First-principles data

Ru4CuAl3 [R-3m]; r2SCAN; formation energy -0.4 eV atom⁻¹
Al5Ag3 [Pmmm]; PET-MAD-S 1.6 (machine-learned potential); formation energy 0.0 eV atom⁻¹
ScSiTe3 [P-31m]; LDA; formation energy -0.7 eV atom⁻¹
CdAlInS2Te2 [C2]; PET-MAD-S 1.6 (machine-learned potential); formation energy -0.8 eV atom⁻¹
Fe2CoPd3 [P2/m]; optPBE-vdW; formation energy 0.0 eV atom⁻¹
Bi4SeSTe4 [C2/m], C2/m order with 100% unlike pairs; LDA (remark: doubtful: it includes the strain energy of another functional's geometry); formation energy -0.3 eV atom⁻¹
Pt7Ta6 [R-3m]; r2SCAN; formation energy -0.5 eV atom⁻¹
NaHSe [C2/m]; r2SCAN+D3(BJ); formation energy -0.6 eV atom⁻¹; vs experimental value: NaHSe (II, R-3m): formation enthalpy -27.8 kcal/mol